Calculations on N_{O}–N_{O} in baddeleyite (zirconium dioxide) (charge +2, spin 1, on the O site with 3 Zr at a mean 2.09 Å and the O site with 3 Zr at a mean 2.09 Å, about C1 symmetry, nucleus: Zr with 6 O at 2.07 to 2.26 Å and 1 N at 2.28 Å, 2.28 Å from the atom with the most spin) with PBEsol on HSE06 geometries (remark: the ground state is unsure) yield a ⁹¹Zr quadrupole coupling constant CQ of 25.9 MHz and a local spin population from Voronoi analysis of 0.044 electrons.